{"formula": "WCe6O12", "sg": "No. 148", "xc": "HSE06", "calculated minimum direct band gap [eV]": 1.11}
{"formula": "Bi4O4Se3", "sg": "No. 8", "xc": "HSE06", "calculated minimum direct band gap [eV]": 1.60, "calculated Eg^SOC [eV]": 0.74}